{"formula": "HfIn2O5", "case": "thin (001)-oriented layer, about 11 Å thick (on the ordered crystal's own axes)", "xc": "TASK", "theoretical band gap [eV]": 3.6}